1. manganese disulfide in #166: rVV10 D(E) averaged from about 0.2 eV below to about 0.2 eV above E_F 0.294 states/eV per atom, mean carrier speed at the Fermi energy 1.948 10⁵ m/s, electron spin polarization in an energy window around E_F -7.42 %, maximum atom-resolved spin moment 2.832 Bohr magnetons; vs expt.: MnS2 (pyrite, Pa-3): ordered moment = 5 μB (for Mn)
2. B2 RuV, -1.5% biaxial strain in the (110) plane: LDA D(E) averaged from about 0.2 eV below to about 0.2 eV above E_F 1.603 states/eV per atom, mean carrier speed at the Fermi energy 3.013 10⁵ m/s, strain energy per atom 7.040 meV/atom, mean biaxial stress (tension positive) -6.109 GPa
3. NiFe2Mn in #139, +2% biaxial strain in the (001) plane, other dimensions held: HSE12s (remark: doubtful: the run may have ended in a false, metastable or unconverged electronic or spin state) D(E) averaged from about 0.2 eV below to about 0.2 eV above E_F 0.540 states/eV per atom, electron spin polarization in an energy window around E_F -57.23 %, strain energy per atom 7.820 meV/atom
4. ordered Sn0.5Ge0.25Si0.25 in #42, -1.5% biaxial strain in the (100) plane: GGA-PBEsol D(E) averaged from about 0.2 eV below to about 0.2 eV above E_F 0.125 states/eV per atom, strain energy per atom 3.005 meV/atom, mean biaxial stress (tension positive) -1.137 GPa
5. Cu2PtHf3 in #123: HSE06 D(E) averaged from about 0.2 eV below to about 0.2 eV above E_F 0.730 states/eV per atom
6. PdIrGeSi in #31: HISS+SOC D(E) averaged from about 0.2 eV below to about 0.2 eV above E_F 0.107 states/eV per atom
7. Si5C in I-4m2: OFR2 D(E) averaged from about 0.2 eV below to about 0.2 eV above E_F 0.041 states/eV per atom
8. B2 ZnMn in #221, on the lattice of MnAl: GGA-PBEsol D(E) averaged from about 0.2 eV below to about 0.2 eV above E_F 0.545 states/eV per atom, mean carrier speed at the Fermi energy 2.960 10⁵ m/s, electron spin polarization in an energy window around E_F -60.96 %, maximum atom-resolved spin moment 2.750 Bohr magnetons; vs expt.: unstrained Mn0.50Zn0.50 (alloy, β1, CsCl type, Pm-3m): ordered moment = 3.4 μB (for Mn, canted, total Mn moment, neutron diffraction)
9. TaZr2Mn in Immm, on the lattice of TaNb2Mn: GGA-PBEsol D(E) averaged from about 0.2 eV below to about 0.2 eV above E_F 0.954 states/eV per atom, mean carrier speed at the Fermi energy 3.687 10⁵ m/s
10. LaAg4Al2 in I4/mmm: WC D(E) averaged from about 0.2 eV below to about 0.2 eV above E_F 0.418 states/eV per atom
11. ZnCo2Y3 in #123: r²SCAN D(E) averaged from about 0.2 eV below to about 0.2 eV above E_F 0.632 states/eV per atom, electron spin polarization in an energy window around E_F 12.19 %, maximum atom-resolved spin moment 1.416 Bohr magnetons
12. AuAs in #74, on the lattice of AuP: GGA-PBEsol D(E) averaged from about 0.2 eV below to about 0.2 eV above E_F 0.048 states/eV per atom
13. C15 Cr2Nb, +0.5% biaxial strain in the (001) plane: r²SCAN D(E) averaged from about 0.2 eV below to about 0.2 eV above E_F 0.997 states/eV per atom, strain energy per atom 0.469 meV/atom, mean biaxial stress (tension positive) 1.115 GPa
14. Zr2AgAl3 in R-3m: AM05 D(E) averaged from about 0.2 eV below to about 0.2 eV above E_F 0.838 states/eV per atom
15. Hf4C2SiSn in P-6m2: MS2 D(E) averaged from about 0.2 eV below to about 0.2 eV above E_F 0.307 states/eV per atom
16. Au4Si in #121, -1.5% uniaxial strain along [110]: HSE06 D(E) averaged from about 0.2 eV below to about 0.2 eV above E_F 0.090 states/eV per atom, strain energy per atom 0.373 meV/atom, applied uniaxial stress (σ > 0 for tension) -0.532 GPa
17. AgNi7 in #225, on the lattice of Pd7Ag: r²SCAN (remark: doubtful) D(E) averaged from about 0.2 eV below to about 0.2 eV above E_F 1.496 states/eV per atom
18. Zn2Ru4NbGe in #123: PBEsol+SOC D(E) averaged from about 0.2 eV below to about 0.2 eV above E_F 0.818 states/eV per atom
19. CsF2 in I4/mmm, +5.4% shear strain between [110] and [001]: r2SCAN+SOC D(E) averaged from about 0.2 eV below to about 0.2 eV above E_F 0.564 states/eV per atom, mean carrier speed at the Fermi energy 4.132 10⁵ m/s, strain energy per atom 1.827 meV/atom, shear stress τ 0.514 GPa
20. InNi2PdSb in #156, at 7.5 GPa: HSE06 D(E) averaged from about 0.2 eV below to about 0.2 eV above E_F 0.359 states/eV per atom
21. B20 nickel monosilicide, -2% biaxial strain in the (001) plane: LDA (VWN) D(E) averaged from about 0.2 eV below to about 0.2 eV above E_F 0.314 states/eV per atom
22. SnVO2 in #166: r²SCAN D(E) averaged from about 0.2 eV below to about 0.2 eV above E_F 0.318 states/eV per atom, mean carrier speed at the Fermi energy 4.630 10⁵ m/s, electron spin polarization in an energy window around E_F 71.23 %, maximum atom-resolved spin moment 1.660 Bohr magnetons
23. CuAu-type IrNb: GGA-PBEsol D(E) averaged from about 0.2 eV below to about 0.2 eV above E_F 0.804 states/eV per atom, mean carrier speed at the Fermi energy 6.222 10⁵ m/s
24. Zn2MnBa2As2O2 in #139, -0.5% biaxial strain in the (001) plane: r²SCAN D(E) averaged from about 0.2 eV below to about 0.2 eV above E_F 0.053 states/eV per atom, electron spin polarization in an energy window around E_F 41.84 %, maximum atom-resolved spin moment 4.162 Bohr magnetons, strain energy per atom 0.507 meV/atom, mean biaxial stress (tension positive) -0.851 GPa